PET-OMAD-S (machine-learned potential) run on ordered Ga0.75Al0.25Sb (space group Cc) finished: energy relative to the Cm order with 42% unlike pairs = 0.001 meV/atom
MACE-MPA-0 (machine-learned potential) run on ordered Sn0.125Si0.375Ge0.5 (space group Pm) finished: energy relative to the Cm order with 42% unlike pairs = -5.251 meV/atom
LAK run on ordered In0.75Al0.25As (space group Cm), Cm chemical order, 46% hetero-pairs (remark: doubtful: it includes the strain energy of another functional's geometry) finished: energy relative to the Cm order with 42% unlike pairs = -4.399 meV/atom
SevenNet-0+D3(BJ) (machine-learned potential) run on ordered In0.25Ga0.75As (space group Cc) finished: energy relative to the Cm order with 42% unlike pairs = -2.170 meV/atom
LAK run on Nb3AsP2 (space group Cm), Cm chemical order, 50% hetero-pairs (remark: doubtful: it includes the strain energy of another functional's geometry) finished: energy relative to the Cm order with 42% unlike pairs = -1.574 meV/atom
r²SCAN run on ordered In0.75Ga0.25N (space group Pm) finished: energy relative to the Cm order with 42% unlike pairs = -7.187 meV/atom
LDA run on ordered Al0.25Ga0.75As (space group Pm) finished: energy relative to the Cm order with 42% unlike pairs = 0.105 meV/atom
LAK run on ordered CdSe0.25Te0.75 (space group Cc) (remark: doubtful: it includes the strain energy of another functional's geometry) finished: energy relative to the Cm order with 42% unlike pairs = -1.337 meV/atom
PBE0 run on ordered InAs0.25P0.75 (space group Cm), Cm chemical order, 46% hetero-pairs (remark: doubtful: it includes the strain energy of another functional's geometry) finished: energy relative to the Cm order with 42% unlike pairs = -0.919 meV/atom
r²SCAN run on ordered In0.75Al0.25Sb (space group Cm), Cm chemical order, 33% hetero-pairs finished: energy relative to the Cm order with 42% unlike pairs = 0.666 meV/atom
GFN1-xTB (tight binding) run on ordered Al0.25Ga0.75N (space group Pm) finished: energy relative to the Cm order with 42% unlike pairs = 0.458 meV/atom
GFN1-xTB (tight binding) run on ordered Ga0.25Al0.75As (space group Pm) finished: energy relative to the Cm order with 42% unlike pairs = 0.350 meV/atom